We ran r2SCAN+SOC on the (001) surface of Pt8Ge (I4/mmm) (7.9 Å film) (remark: doubtful: it includes the strain energy of another functional's geometry) and found that its surface energy is 1.78 J/m2.
We ran vdW-DF3-opt2 on the (101) surface plane of La4Ba2As3N2 (I4/mmm, #139) (9.5 Å thick film) (remark: doubtful: it includes the strain energy of another functional's geometry) and found that its surface energy is 0.79 J/m2.
We ran GAM on the (010) surface of NaLiTe (Pnma) (6.8 Å film) and found that its surface energy is 0.32 J/m2.
We ran MACE-MPA-0 (machine-learned potential) on the (010) surface of Ca5MgS6 (C2/m) (5.9 Å film) and found that its surface energy is 0.97 J/m2.
When the (100) surface plane of Sn2ZnLu (P4/nmm, #129) (8.5 Å thick film) is calculated with HSE06 (remark: doubtful: it includes the strain energy of another functional's geometry), the surface energy is 0.94 J/m2.
We ran HSE06 on the (101) surface plane of PdNb2Si2 (P4/mbm, #127) (12.7 Å thick film) (remark: doubtful: it includes the strain energy of another functional's geometry) and found that its surface energy is 2.46 J/m2.
We ran WC on the (010) surface of AgCuNiSn (Ama2) (8.9 Å film) (remark: doubtful: it includes the strain energy of another functional's geometry) and found that its surface energy is 0.97 J/m2.
When the (010) surface plane of PdPtLa2Mg4 (Amm2, #38) (4.3 Å thick film) is calculated with HSE06 (remark: doubtful: it includes the strain energy of another functional's geometry), the surface energy is 0.87 J/m2.